First-principles data

rhombohedral CoV16Si7O56 in R-3 | DFT (r2SCAN) | average volume per atom 13.5 Å³/atom
tetragonal FeRh3Al4 in P4/mmm | DFT (r2SCAN) (remark: the magnetic order is undecided) | largest atomic magnetic moment 1.98 μB | J_s 0.06 T | modulus of the electron spin polarization P(E_F) 2 % | E(lowest non-FM order) − E(FM) -7 meV per magnetic atom
rhombohedral Cd5Te4S in R3m, neutral V_Cd | r2SCAN+rVV10 | total magnetic moment change ΔM upon vacancy formation 0.00 μB
hexagonal YIr2Si in P63/mmc | r2SCAN+rVV10 | ΔH_f -1.05 eV atom⁻¹
tetragonal Ho2NiIn(102) surface in P4/mmm, no spin | DFT (r2SCAN) | surface energy γ 1.04 J m⁻²
rhombohedral Sr3Sc4O9 in R3 | DFT (r2SCAN) | depth of the electron polaron state below the conduction band minimum 1.52 eV | self-trapping energy E_ST for electrons 0.51 eV | Sc-site electron polaron level below the conduction band edge 1.52 eV
tetragonal PbMg15Zn16S32 in I-4m2 | DFT (r2SCAN) | ε_elec from r2SCAN 4.67
monoclinic Ag5InSn in C2/c | RPBE | ΔE_H (RPBE) 0.353 eV | CO adsorption energy (RPBE) -0.16 eV | RPBE adsorption energy of H relative to that of CO 0.51 eV